Crystal & Symmetry & System & Method & Remark & Electron affinity (EA) [eV] \\
\hline
rhombohedral Mg$_{2}$SSe(11$\bar{2}$0) & R3m, #160 & 4.1 Å thick layer & PBEsol+D3(BJ) & - & 3.10 \\
Ga8TeSe3S4 & - & sheet & MS2 & doubtful & 3.80 \\
ε-Lu$_{2}$S$_{3}$(0001) & - & 9.0 Å thick layer & DFT-LDA & - & 4.86 \\
MoSSe & P63mc & sheet, 1 layer & PBE+D3(BJ) & doubtful & 3.58 \\